Q: What does r²SCAN give for the (100) face of Hf4Rh5Ir (space group C2/m)?
A: The E_surf is 2.3 J/m².

Q: What does r²SCAN give for the (201) face of LuPdGa (space group Pnma)?
A: The E_surf is 1.4 J/m².

Q: What does r²SCAN give for the (20-1) face of Sc5HfN5 (space group C2/m)?
A: The E_surf is 1.5 J/m².

Q: What does r²SCAN give for the (150) face of Sr2InN (space group Cmcm)?
A: The E_surf is 0.5 J/m².

Task: estimate the r²SCAN result for the (001) face of MgV4Ru5 (space group P4/mmm).
Answer: E_surf 1.8 J/m²

Q: What does r²SCAN+rVV10 give for the (101) face of CuInSnS4 (space group P4122) (remark: may be polar)?
A: The E_surf is 0.7 J/m².

Q: What does r²SCAN give for the (001) face of Ge2ON2 (space group Cmc21) (remark: may be polar)?
A: The E_surf is 1.9 J/m².

Task: estimate the r²SCAN+rVV10 result for the (101) face of BaIBr (space group Pnma).
Answer: E_surf 0.4 J/m²

Q: What does r²SCAN+rVV10 give for the (100) face of Ag2SnTeSe2 (space group Cmc21)?
A: The E_surf is 0.3 J/m².

Task: estimate the r²SCAN result for the (116) face of BaPd2Sb2 (space group I4/mmm).
Answer: E_surf 0.6 J/m²

Task: estimate the r²SCAN result for the (210) face of V6PdGa (space group Pm-3).
Answer: E_surf 2.3 J/m²

Task: estimate the r²SCAN+rVV10 result for the (102) face of ordered InSb0.5As0.5 (space group I-42d).
Answer: E_surf 0.6 J/m²